Calculated properties

## gaseous ZnH(vinyl), name: hydrido(vinyl)zinc
G0W0@ωB97X-D3(BJ)//ωB97X-D3(BJ) results
binding energy of occupied level 1 (counted from the highest, with levels of like energy grouped): 10.2 eV

## gaseous SnMe(OMe), name: methoxo(methyl)tin
G0W0@ωB97X-D3(BJ)//ωB97X-D3(BJ) results
binding energy of occupied level 1 (counted from the highest, with levels of like energy grouped): 8.5 eV

## gaseous IrCp(CO)(PF3), name: carbonyl(cyclopentadienyl)(trifluorophosphine)iridium
G0W0@ωB97X-D3(BJ)//ωB97X-D3(BJ) results
remark: not checked against measurements
binding energy of occupied level 1 (counted from the highest, with levels of like energy grouped): 7.7 eV
binding energy of occupied level 2 (counted from the highest, with levels of like energy grouped): 8.4 eV
binding energy of occupied level 3 (counted from the highest, with levels of like energy grouped): 9.4 eV
binding energy of occupied level 4 (counted from the highest, with levels of like energy grouped): 10.1 eV
binding energy of occupied level 5 (counted from the highest, with levels of like energy grouped): 10.5 eV
binding energy of occupied level 6 (counted from the highest, with levels of like energy grouped): 11.0 eV

## gaseous SiH3Cl, name: chlorosilane
G0W0@ωB97X-D3(BJ)//ωB97X-D3(BJ) results
binding energy of occupied level 1 (counted from the highest, with levels of like energy grouped): 11.9 eV
binding energy of occupied level 2 (counted from the highest, with levels of like energy grouped): 13.9 eV
binding energy of occupied level 3 (counted from the highest, with levels of like energy grouped): 13.9 eV
binding energy of occupied level 4 (counted from the highest, with levels of like energy grouped): 18.6 eV

## gaseous Te(SiH3), name: (silyl)tellurium
G0W0@ωB97X-D3(BJ)//ωB97X-D3(BJ) results
remark: not checked against measurements
binding energy of occupied level 1 (counted from the highest, with levels of like energy grouped): 8.4 eV
binding energy of occupied level 2 (counted from the highest, with levels of like energy grouped): 8.8 eV
binding energy of occupied level 3 (counted from the highest, with levels of like energy grouped): 9.7 eV
binding energy of occupied level 4 (counted from the highest, with levels of like energy grouped): 10.6 eV
binding energy of occupied level 5 (counted from the highest, with levels of like energy grouped): 10.9 eV
binding energy of occupied level 6 (counted from the highest, with levels of like energy grouped): 13.0 eV

## gaseous Ge(OH)3, name: trihydroxogermanium
G0W0@ωB97X-D3(BJ)//ωB97X-D3(BJ) results
remark: not checked against measurements
binding energy of occupied level 1 (counted from the highest, with levels of like energy grouped): 9.1 eV
binding energy of occupied level 2 (counted from the highest, with levels of like energy grouped): 11.9 eV
binding energy of occupied level 3 (counted from the highest, with levels of like energy grouped): 12.2 eV
binding energy of occupied level 4 (counted from the highest, with levels of like energy grouped): 13.0 eV
binding energy of occupied level 5 (counted from the highest, with levels of like energy grouped): 13.4 eV
binding energy of occupied level 6 (counted from the highest, with levels of like energy grouped): 14.1 eV

## gaseous WOCl4(AsH3), name: (arsine)tetrachlorooxotungsten
G0W0@ωB97X-D3(BJ)//ωB97X-D3(BJ) results
remark: not checked against measurements
binding energy of occupied level 1 (counted from the highest, with levels of like energy grouped): 10.6 eV
binding energy of occupied level 2 (counted from the highest, with levels of like energy grouped): 10.9 eV
binding energy of occupied level 3 (counted from the highest, with levels of like energy grouped): 11.6 eV
binding energy of occupied level 4 (counted from the highest, with levels of like energy grouped): 11.7 eV
binding energy of occupied level 5 (counted from the highest, with levels of like energy grouped): 13.0 eV
binding energy of occupied level 6 (counted from the highest, with levels of like energy grouped): 13.1 eV

## gaseous SiH3(vinyl), name: vinylsilane
G0W0@ωB97X-D3(BJ)//ωB97X-D3(BJ) results
binding energy of occupied level 1 (counted from the highest, with levels of like energy grouped): 10.5 eV
binding energy of occupied level 2 (counted from the highest, with levels of like energy grouped): 11.7 eV
binding energy of occupied level 3 (counted from the highest, with levels of like energy grouped): 12.7 eV
binding energy of occupied level 4 (counted from the highest, with levels of like energy grouped): 14.4 eV
binding energy of occupied level 5 (counted from the highest, with levels of like energy grouped): 15.9 eV
binding energy of occupied level 6 (counted from the highest, with levels of like energy grouped): 17.8 eV

## gaseous CoF2(OH), name: difluoro(hydroxo)cobalt
G0W0@ωB97X-D3(BJ)//ωB97X-D3(BJ) results
remark: not checked against measurements
binding energy of occupied level 1 (counted from the highest, with levels of like energy grouped): 12.6 eV
binding energy of occupied level 2 (counted from the highest, with levels of like energy grouped): 12.9 eV
binding energy of occupied level 3 (counted from the highest, with levels of like energy grouped): 12.9 eV
binding energy of occupied level 4 (counted from the highest, with levels of like energy grouped): 13.1 eV
binding energy of occupied level 5 (counted from the highest, with levels of like energy grouped): 13.3 eV
binding energy of occupied level 6 (counted from the highest, with levels of like energy grouped): 13.6 eV

## gaseous Si(NHtBu), name: (tert-butylamido)silicon
G0W0@ωB97X-D3(BJ)//ωB97X-D3(BJ) results
remark: not checked against measurements
binding energy of occupied level 1 (counted from the highest, with levels of like energy grouped): 6.6 eV
binding energy of occupied level 2 (counted from the highest, with levels of like energy grouped): 9.9 eV
binding energy of occupied level 3 (counted from the highest, with levels of like energy grouped): 9.9 eV
binding energy of occupied level 4 (counted from the highest, with levels of like energy grouped): 10.6 eV
binding energy of occupied level 5 (counted from the highest, with levels of like energy grouped): 12.2 eV
binding energy of occupied level 6 (counted from the highest, with levels of like energy grouped): 12.5 eV

## gaseous BH(NH3), name: amminehydridoboron
G0W0@ωB97X-D3(BJ)//ωB97X-D3(BJ) results
remark: a ground state's spin is unsure
binding energy of occupied level 1 (counted from the highest, with levels of like energy grouped): 6.6 eV
binding energy of occupied level 2 (counted from the highest, with levels of like energy grouped): 12.7 eV
binding energy of occupied level 3 (counted from the highest, with levels of like energy grouped): 17.5 eV
binding energy of occupied level 4 (counted from the highest, with levels of like energy grouped): 19.2 eV

## gaseous HfCl2(NMe2), name: dichloro(dimethylamido)hafnium
G0W0@ωB97X-D3(BJ)//ωB97X-D3(BJ) results
remark: not checked against measurements
binding energy of occupied level 1 (counted from the highest, with levels of like energy grouped): 7.0 eV
binding energy of occupied level 2 (counted from the highest, with levels of like energy grouped): 9.3 eV
binding energy of occupied level 3 (counted from the highest, with levels of like energy grouped): 11.6 eV
binding energy of occupied level 4 (counted from the highest, with levels of like energy grouped): 11.9 eV
binding energy of occupied level 5 (counted from the highest, with levels of like energy grouped): 12.0 eV
binding energy of occupied level 6 (counted from the highest, with levels of like energy grouped): 12.5 eV

## gaseous SbH2(OSiMe3), name: dihydrido(trimethylsiloxo)antimony
G0W0@ωB97X-D3(BJ)//ωB97X-D3(BJ) results
binding energy of occupied level 1 (counted from the highest, with levels of like energy grouped): 9.7 eV

## gaseous Si2Cl6, name: hexachlorodisilane (HCDS)
G0W0@ωB97X-D3(BJ)//ωB97X-D3(BJ) results
binding energy of occupied level 1 (counted from the highest, with levels of like energy grouped): 10.9 eV
binding energy of occupied level 2 (counted from the highest, with levels of like energy grouped): 12.1 eV
binding energy of occupied level 3 (counted from the highest, with levels of like energy grouped): 12.3 eV
binding energy of occupied level 4 (counted from the highest, with levels of like energy grouped): 12.7 eV
binding energy of occupied level 5 (counted from the highest, with levels of like energy grouped): 13.2 eV
binding energy of occupied level 6 (counted from the highest, with levels of like energy grouped): 14.8 eV

## gaseous Ga(SH)3, name: tris(sulfanyl)gallium
G0W0@ωB97X-D3(BJ)//ωB97X-D3(BJ) results
binding energy of occupied level 1 (counted from the highest, with levels of like energy grouped): 10.0 eV

## gaseous GeCl4(NHMe2), name: tetrachloro(dimethylamine)germanium
G0W0@ωB97X-D3(BJ)//ωB97X-D3(BJ) results
binding energy of occupied level 1 (counted from the highest, with levels of like energy grouped): 10.8 eV
binding energy of occupied level 2 (counted from the highest, with levels of like energy grouped): 11.2 eV
binding energy of occupied level 3 (counted from the highest, with levels of like energy grouped): 11.4 eV
binding energy of occupied level 4 (counted from the highest, with levels of like energy grouped): 11.7 eV
binding energy of occupied level 5 (counted from the highest, with levels of like energy grouped): 12.2 eV
binding energy of occupied level 6 (counted from the highest, with levels of like energy grouped): 13.6 eV

## gaseous CrO2Cl2, name: dichlorodioxochromium
G0W0@ωB97X-D3(BJ)//ωB97X-D3(BJ) results
remark: not checked against measurements
binding energy of occupied level 1 (counted from the highest, with levels of like energy grouped): 12.2 eV
binding energy of occupied level 2 (counted from the highest, with levels of like energy grouped): 12.3 eV
binding energy of occupied level 3 (counted from the highest, with levels of like energy grouped): 13.1 eV
binding energy of occupied level 4 (counted from the highest, with levels of like energy grouped): 13.3 eV
binding energy of occupied level 5 (counted from the highest, with levels of like energy grouped): 13.7 eV
binding energy of occupied level 6 (counted from the highest, with levels of like energy grouped): 14.3 eV

## gaseous RhF2(OH), name: difluoro(hydroxo)rhodium
G0W0@ωB97X-D3(BJ)//ωB97X-D3(BJ) results
remark: not checked against measurements
binding energy of occupied level 1 (counted from the highest, with levels of like energy grouped): 10.8 eV
binding energy of occupied level 2 (counted from the highest, with levels of like energy grouped): 11.4 eV
binding energy of occupied level 3 (counted from the highest, with levels of like energy grouped): 11.4 eV
binding energy of occupied level 4 (counted from the highest, with levels of like energy grouped): 11.5 eV
binding energy of occupied level 5 (counted from the highest, with levels of like energy grouped): 12.1 eV
binding energy of occupied level 6 (counted from the highest, with levels of like energy grouped): 12.3 eV

## gaseous Ga(tBu), name: (tert-butyl)gallium
G0W0@ωB97X-D3(BJ)//ωB97X-D3(BJ) results
binding energy of occupied level 1 (counted from the highest, with levels of like energy grouped): 7.3 eV

## gaseous SiMe2(nPr), name: dimethyl(propyl)silicon
G0W0@ωB97X-D3(BJ)//ωB97X-D3(BJ) results
remark: not checked against measurements
binding energy of occupied level 1 (counted from the highest, with levels of like energy grouped): 7.4 eV
binding energy of occupied level 2 (counted from the highest, with levels of like energy grouped): 10.4 eV
binding energy of occupied level 3 (counted from the highest, with levels of like energy grouped): 11.0 eV
binding energy of occupied level 4 (counted from the highest, with levels of like energy grouped): 12.2 eV
binding energy of occupied level 5 (counted from the highest, with levels of like energy grouped): 12.2 eV
binding energy of occupied level 6 (counted from the highest, with levels of like energy grouped): 12.8 eV

## gaseous In(SiH3), name: (silyl)indium
G0W0@ωB97X-D3(BJ)//ωB97X-D3(BJ) results
binding energy of occupied level 1 (counted from the highest, with levels of like energy grouped): 7.5 eV

## gaseous SiHEt, name: ethylhydridosilicon
G0W0@ωB97X-D3(BJ)//ωB97X-D3(BJ) results
binding energy of occupied level 1 (counted from the highest, with levels of like energy grouped): 8.6 eV
binding energy of occupied level 2 (counted from the highest, with levels of like energy grouped): 10.8 eV
binding energy of occupied level 3 (counted from the highest, with levels of like energy grouped): 13.3 eV
binding energy of occupied level 4 (counted from the highest, with levels of like energy grouped): 13.8 eV
binding energy of occupied level 5 (counted from the highest, with levels of like energy grouped): 16.1 eV
binding energy of occupied level 6 (counted from the highest, with levels of like energy grouped): 17.1 eV

## gaseous Zr(SH)3, name: tris(sulfanyl)zirconium
G0W0@ωB97X-D3(BJ)//ωB97X-D3(BJ) results
remark: not checked against measurements
binding energy of occupied level 1 (counted from the highest, with levels of like energy grouped): 7.5 eV
binding energy of occupied level 2 (counted from the highest, with levels of like energy grouped): 10.2 eV
binding energy of occupied level 3 (counted from the highest, with levels of like energy grouped): 10.9 eV
binding energy of occupied level 4 (counted from the highest, with levels of like energy grouped): 11.5 eV
binding energy of occupied level 5 (counted from the highest, with levels of like energy grouped): 14.2 eV
binding energy of occupied level 6 (counted from the highest, with levels of like energy grouped): 22.0 eV

## gaseous GaBr3(CO), name: tribromo(carbonyl)gallium
G0W0@ωB97X-D3(BJ)//ωB97X-D3(BJ) results
binding energy of occupied level 1 (counted from the highest, with levels of like energy grouped): 10.7 eV